compound & symmetry & theory & shear modulus [GPa] & Young's modulus [GPa] \\
\hline
CuAsSe & Pnma & r2SCAN+rVV10 & 27 & 71 \\
In3Hg3Sc2 & Pmmm & DFT-r2SCAN & 32 & 83 \\
K3SbSe3 & P213 & r2SCAN+rVV10 & 10 & 24 \\
Y3BaF11 & P-1 & DFT-r2SCAN & 38 & 98 \\
MnHfGe & Pnma & DFT-r2SCAN & 88 & 216 \\
MoSc3N4 & P-1 & DFT-r2SCAN & 174 & 419 \\
LuRh & Pm-3m & DFT-r2SCAN & 56 & 148 \\
CdGaPS & R3m & DFT-r2SCAN & 34 & 89 \\
V5Ge3 & P63/mcm & r2SCAN+rVV10 & 92 & 222 \\
rocksalt MgTe & - & DFT-r2SCAN & 34 & 83.1 \\
Sn5Na3 & I4/mmm & DFT-r2SCAN & 19 & 48 \\
ThCu2As2 & Pnma & DFT-r2SCAN & 51 & 132 \\
Ni2CaGe2 & I4/mmm & DFT-r2SCAN & 45 & 118 \\
W2Sr5N7 & P-1 & DFT-r2SCAN & 35 & 91 \\
GaLuO3 & P63cm & DFT-r2SCAN & 87 & 225 \\
MAX-phase GaV2C & - & DFT-r2SCAN & 131.9 & 321 \\